Calculations on the (010) face of InGaTe₃ [Cc, No. 9] (thickness t = 19.2 Å) with r2SCAN yield an E_vac − E_VBM of 5.48 eV.
With r2SCAN+rVV10, we obtain for the (001) face of γ-MnO₂ [C2/m, No. 12] (thickness t = 19.6 Å) (remark: not the ground state) an E_vac − E_VBM of 7.35 eV.
With HISS, we obtain for the (110) surface of RbK2P [Fm-3m] (8.4 Å film) an E_vac − E_VBM of 2.72 eV.
Calculations on the (112̄0) face of CsNdS₂ [R3̄m, No. 166] (thickness t = 6.3 Å) with r2SCAN+SOC yield an E_vac − E_VBM of 3.75 eV.
With r2SCAN+rVV10, we obtain for the (100) face of CoVO₄ [C2/m, No. 12] (thickness t = 16.6 Å) an E_vac − E_VBM of 8.24 eV.
With WC, we obtain for the (100) face of BeZn₃Se₄ [I4̄2m, No. 121] (thickness t = 8.3 Å) an E_vac − E_VBM of 5.81 eV.
Calculations on the (110) face of CsIO₃ [Pmn2₁, No. 31] (thickness t = 15.0 Å) with HSE12s yield an E_vac − E_VBM of 6.71 eV.
Calculations on the (010) surface of InCu3O2 [Cmce] (11.0 Å film) with HISS yield an E_vac − E_VBM of 5.41 eV.
Calculations on the (001) surface of ScBiO3 [Pnma] (11.1 Å film) with PBEsol yield an E_vac − E_VBM of 5.03 eV.
Calculations on the (010) surface of Na3Sr2CaSb2Bi [Amm2] (20.9 Å film) with r2SCAN yield an E_vac − E_VBM of 2.76 eV.
Calculations on the (001) face of Na₂ThAg₂Se₄ [C2/m, No. 12] (thickness t = 13.9 Å) with PBEsol yield an E_vac − E_VBM of 3.76 eV.
With r2SCAN+SOC, we obtain for the (112̄0) face of Ba₂AgAuAs₂ [P6̄m2, No. 187] (thickness t = 4.5 Å) an E_vac − E_VBM of 3.26 eV.